compound  case  theory  remark  initial-state ΔBE(O 1s) vs. the O mean in the defect-free film [eV]  O 1s binding energy shift without final-state effects, relative to the same atom in the absence of the defect [eV]
amorphous mixed oxide of indium, gallium and zinc in the atomic proportions 2:3:1  O atom (bonded to 2 Ga; to 1 In and 2 Ga without the defect; 2.96 Å from the defect) at interstitial H (charge -1; as a hydroxyl; nearest metals Ga at 2.5 Å, In at 2.7 Å, Ga at 2.9 Å, In at 2.9 Å and Ga at 3.1 Å)  DFT-r2SCAN  not checked against measurements; a learned potential made the glass; metals trap two of the electrons, and in HSE06 such forms are almost never as stable as charge +1; without the cell's charged background, about 0.2 eV higher per unit of positive charge; with the core hole its sign may differ  -0.61  -0.12